Simulation summary

r2SCAN gives Ag diffusing along the Rh(111)/TiN(111) CSL interface (Ti termination) (domain-matched at 16:13 surface unit cells, 13.9° twist, TiN carrying strains of -0.4% and -0.4%) (remark: this method missed its lab check; an idealized interface; metastable, as the host can rebuild around the defect) a relative energy of the substitutional Ag–vacancy pair on Rh sites, referenced to the most stable Ag state there of 1.32 eV.